Computed values

HgSe (space group No. 62), 2D sheet, 1 ML / rev-vdW-DF2 / hole conductivity effective mass (directional harmonic mean) 0.285 m_0
SrPb2Te3 (space group No. 164) / r²SCAN / hole conductivity effective mass (directional harmonic mean) 0.267 m_0
BaBiLiSSe2 (space group No. 63) / PBEsol / hole conductivity effective mass (directional harmonic mean) 0.343 m_0
Cu2SiSeTe2 (space group Cmc21) / PBEsol+D3 (remark: doubtful: the gap is so narrow that the bands may be inverted) / hole conductivity effective mass (directional harmonic mean) 0.451 m_0
ScIn3AlN5 (space group No. 44) / LDA / hole conductivity effective mass (directional harmonic mean) 0.696 m_0
Ag2In2GeO6 (space group No. 12) / PBEsol / hole conductivity effective mass (directional harmonic mean) 1.685 m_0 / VRH shear modulus G 30.04 GPa / E_VRH 81.33 GPa / Poisson's ratio from the Hill-averaged bulk and shear moduli 0.354 / longitudinal sound velocity vl (polycrystalline) 4.568 km s⁻¹
LiAuBr2 (space group No. 166) / PBEsol+D3 (remark: doubtful: it relaxed to a cell whose proportions differ from the given one's by over 8%) / hole conductivity effective mass (directional harmonic mean) 1.105 m_0
Mn3Al3Si2Ge (space group No. 42) / r²SCAN (remark: doubtful) / hole conductivity effective mass (directional harmonic mean) 1.066 m_0
Al5P2As2Sb (space group No. 8) / WC / hole conductivity effective mass (directional harmonic mean) 0.351 m_0
Ga4SiGeSe2 (space group No. 82) / HSE06 / hole conductivity effective mass (directional harmonic mean) 0.184 m_0 / energy of mixing ΔE_mix (reference states: Ga2GeSe and Ga2SiSe, both in space group I-42d) 0.328 meV atom⁻¹
SnTeS4 (space group Pmn21), sheet, 1 layer / LDA / hole conductivity effective mass (directional harmonic mean) 0.495 m_0
K4In4As3P (space group No. 1) / r2SCAN+D3(BJ) / hole conductivity effective mass (directional harmonic mean) 0.816 m_0 / energy of mixing ΔE_mix (reference states: KInP and KInAs, both in space group C2/m) 1.134 meV atom⁻¹